Calculated properties

crystal  symmetry  system  method  remark  result
amorphous Ga-Zn oxide (Ga:Zn = 1:2)  -  Zn atom (bonded to 4 O; 3.44 Å from the defect) at interstitial H (charge -1; as a hydroxyl; nearest metals Ga at 2.3 Å, Zn at 2.4 Å, Ga at 2.6 Å, Ga at 2.7 Å and Zn at 2.8 Å)  LAK on r2SCAN geometries  such values missed their lab check; a learned potential made the glass; it may ionize in a larger cell; metals trap two of the electrons, and in HSE06 such forms are almost never as stable as charge +1  ⁶⁷Zn C_Q 18.3 MHz
C2H4 on clean In0.5Ga0.5As(110)  -  coverage 0.69 per nm², intact  r2SCAN+rVV10  the alloy is an ordered stand-in  slab deformation energy 0.05 eV; adsorbate deformation energy 0.01 eV; adsorbate-surface interaction energy relative to the deformed fragments -0.63 eV; nonlocal dispersion contribution to the adsorption energy -0.19 eV; ΔZPE of adsorption 0.04 eV; highest harmonic wavenumber of the adsorbate 3219 cm⁻¹
pristine NiSi(010) in the Pnma setting with b as the smallest lattice parameter  -  surface Ni atom (bonded to 4 Si, and to C and Pt of the adsorbate; 0.3 Å above the adsorbate-free surface's top heavy atom) beside reacted Pt(MeCp)Me3 (split into C2H6Pt (on Ni and Si), C6H7 (on Ni and Si) and CH3 (on Si)), coverage 0.89 per nm²  RPBE ΔSCF on r2SCAN+rVV10 geometries  its lab check passed, but had no case like this; the thin slab distorts; the surface is metastable, as it has a lower form; other products may be lower  ΔEB(Ni 2p3/2) relative to the substrate line -0.84 eV
gaseous Ph  -  name: phenyl radical  binary-encounter-Bethe (BEB) theory on G0W0 levels//ωB97X-D3(BJ)  not checked against measurements  electron energy at the ionization cross section maximum 72 eV
the gas-phase dissociative ionization e⁻ + NbCl5(PMe3) → NbCl5⁺ + PMe3 + 2 e⁻  -  -  r2SCAN-D4//ωB97X-D3(BJ)  not checked against measurements  reaction threshold energy from thermochemistry at 0 K 11.28 eV
GaN(10-10):OH,H (OH on each top Ga, H on each top N)  -  recoil ejection of Ga(OH) from the surface, kick along the outward normal to the group Ga(OH) as a whole, which has 3 Ga-N bonds to the surface and whose Ga lies 2.15 Å below the highest atom, 0.99 nm² cell at 0 K, one trajectory after a recoil of 12.06 eV  r2SCAN molecular dynamics  -  z(10.3 fs) − z(0) for Ga(OH) 0.52 Å; z(20.8 fs) − z(0) for Ga(OH) 1.00 Å; z(34.3 fs) − z(0) for Ga(OH) 1.52 Å; z(50.8 fs) − z(0) for Ga(OH) 2.02 Å; z(73.3 fs) − z(0) for Ga(OH) 2.53 Å; z(103.3 fs) − z(0) for Ga(OH) 3.01 Å
trigonal YOF  -  substitutional Cd on the Y site  DD-RSH-CAM  a charge may not be stable; an unsure finite-size correction; the carriers may be the host's own; the host's gap may be too wide; this method missed its lab check  (5-/4-) thermodynamic transition level above the valence band edge 8.27 eV; (5-/4-) thermodynamic transition level below the conduction band edge 0.25 eV
bcc W Σ5 (210)[001] symmetrical tilt grain boundary with P impurity  -  most stable interstitial site, one solute atom per 0.90 nm²  DFT-r2SCAN  this method missed its lab check; may depend strongly on the coverage  E_seg vs. substitutional solute in bulk W (E_seg < 0: segregation favored) -2.22 eV
In-Ga-Zn oxide (amorphous, 3:2:1 metal atomic ratio)  -  O atom (bonded to 4 In at 2.10 to 2.64 Å), defect-free, quenched sample 8  HSE06 on r2SCAN geometries  such values missed their lab check; a learned potential made the glass  ¹⁷O quadrupole coupling C_Q (eQV_zz/h) 3.33 MHz
transition state of the gas-phase ligand exchange GeH4 + Al(N(CH3)2)3 → GeH3N(CH3)2 + AlH(N(CH3)2)2  -  singlet path  ωB97X-D3(BJ)  -  magnitude of the imaginary vibrational frequency 237 cm⁻¹; length of the additional Ge-Al bond between the two reactants 2.82 Å; Mayer bond order of the extra germanium–aluminum bond connecting the two reactant fragments 0.24; sum of Hirshfeld charges on the atoms of the first reactant -0.01 e
(101) surface of α-cristobalite SiO2 with a single-silanol density of 4.9 nm⁻²  -  N atom (in a molecule with no bond to the surface; bonded to 3 C; accepting an H bond from O; one of 2 alike) of intact adsorbed tetramethylethylenediamine, coverage 0.61 per nm²  PBEsol ΔSCF on r2SCAN+rVV10 geometries  not checked against measurements  core-level N 1s binding-energy shift (relative to N bonded to 3 C in gaseous tmeda) 1.24 eV
gas-phase dissociation Zr(SiH3)(NMe2)3⁻ → Zr(NMe2)3 + SiH3⁻  -  -  ωB97M-V//ωB97X-D3(BJ)  not checked against measurements  E_diss at 0 K 1.66 eV
gaseous V(SMe)3  -  name: tris(methanethiolato)vanadium  ωB97M-V//ωB97X-D3(BJ)  not checked against measurements  EA (adiabatic, to the rearranged anion) 2.01 eV
amorphous Ga-Zn-O with Ga:Zn = 1:5  -  Zn atom (with a share of the trapped electrons; neighbours O at 1.98, 2.04 and 2.09 Å; nearest metal Zn at 2.44 Å; 2.46 Å from the defect) at interstitial H (charge -1; as a hydroxyl; nearest metals Zn at 2.4 Å, Zn at 2.5 Å, Zn at 2.5 Å, Zn at 2.8 Å and Zn at 3.1 Å)  LAK on r2SCAN geometries  such values missed their lab check; a learned potential made the glass; it may ionize in a larger cell; metals trap two of the electrons, and in HSE06 such forms are almost never as stable as charge +1  ⁶⁷Zn C_Q -13.5 MHz; quadrupole asymmetry parameter η 0.37
reaction Ir(EtCp)(cod)* → Ir(cyclo[C(CHCH3)CHCHCHCH])(cod)* + H* on Ir(211) precovered with 5.5 H per nm²  -  1.82 nm² cell, cod: 1,5-cyclooctadiene  r2SCAN+rVV10//rev-vdW-DF2  the same calculation in rev-vdW-DF2 missed its lab check on clean surfaces' barriers; an adsorbate's ring lies on the surface, and has nearly left its metal  activation barrier relative to the adsorbed reactant 0.63 eV
bare Rh(111) surface  -  ordered monolayer of the amine C6H7N (R-NH2 → RNH2*, R = phenyl), 4.02 molecules per nm², 2 per cell  r2SCAN+rVV10 on rev-vdW-DF2 geometries  not checked against measurements  SAM formation energy per molecule vs the unfunctionalized surface and gas-phase precursor (negative if exothermic) -1.36 eV; substrate work function before coating 5.24 eV
reactant complex of the gas-phase protolysis MoHCp(CO)3 + HCOOH → Mo(HCOO)Cp(CO)3 + H2  -  singlet  PBE0-D3(BJ)//ωB97X-D3(BJ)  not checked against measurements  relative enthalpy at 298 K (vs. separated reactants) -20.2 kJ/mol
In-Ga-Zn oxide (amorphous, 2:1:1 metal atomic ratio)  -  O atom (bonded to 1 In and 3 Zn at 1.89 to 2.25 Å), defect-free, quenched sample 8  HSE06 on r2SCAN geometries  such values missed their lab check; a learned potential made the glass  ¹⁷O quadrupole coupling C_Q (eQV_zz/h) 1.48 MHz
monoclinic ZrO2  P2_1/c  substitutional W on the Zr site, charge +1, spin 1/2, about C1 symmetry, nucleus: O with 1 W at 1.95 Å and 2 Zr at 2.13 to 2.24 Å, 1.95 Å from the atom with the most spin  DFT-HSE06  -  isotropic ¹⁷O HFCC 0.37 MHz; electron–nuclear dipolar coupling constant T for ¹⁷O (A∥ = A_iso + 2T) -5.23 MHz; ¹⁷O CQ -2.76 MHz; η 0.40; Voronoi spin population of the atom 0.032 electrons; net p-electron spin within the atom's projector augmented-wave sphere 0.009 electrons
the reaction Rh(CH2CHCH2)(CH2CHCH)* → Rh(CH2CHCH2)* + CH2CHCH* on Al/Rh-terminated RhAl(110) precovered with 11.9 Al per nm²  -  1.01 nm² cell  harmonic transition-state theory on r2SCAN+rVV10//rev-vdW-DF2  the same calculation in rev-vdW-DF2 missed its lab check on clean surfaces' barriers; DFT didn't follow the whole path  200 °C forward rate constant, log10(k/s⁻¹) 9.7; 300 °C forward rate constant, log10(k/s⁻¹) 10.3; 400 °C forward rate constant, log10(k/s⁻¹) 10.7; base-10 logarithm of the per-site reverse rate constant in s⁻¹ at 300 °C and unit coverages -3.9
an N vacancy near the interface of Si3N4 on Si(001)  -  0.3 Å into the amorphous Si3N4 from interface 1  TASK  one site in one model; shallow levels aren't counted; the defect moves or rebonds away from this site  stable defect charge state q from VBM to CBM of Si 1 e
gaseous Sn(SiH3)4  -  name: tetrakis(silyl)tin  binary-encounter-Bethe (BEB) theory on Hartree-Fock orbitals with an ωB97M-V threshold  this method missed its lab check  total electron ionization (EI) cross-section maximum 22.4 Å²
tetragonal rutile SnO2  -  Nb–Ga complex (Nb(Sn)–Ga(Sn)), charge +1, spin 1/2, about Cs symmetry, nucleus: Sn with 6 O at 2.02 to 2.21 Å, 2.21 Å from the atom with the most spin, mean of 2 alike  DFT-HSE06  -  Voronoi spin population of the atom -0.006 electrons; s-orbital spin population in the atom's PAW sphere -0.003 electrons; net p-electron spin within the atom's projector augmented-wave sphere -0.006 electrons; d-projected spin magnetization within the atom's PAW sphere -0.003 electrons; atomic f spin population ρf (PAW sphere) 0.001 electrons
regular Ge-Ge bond near the nitrogen-incorporated GeO2/Ge(001) interface  -  1.1 Å into the Ge from interface 2  DFT-HSE06  one site in one model; one charge is only metastable; this method missed its lab check  thermodynamic charge-state transition energy (+2/0) from the top of the germanium valence band -0.58 eV